## monoclinic RbBaPSe₄ (P2₁/m)
r2SCAN+rVV10 results
E(VB) − E(VB−1): 0.13 eV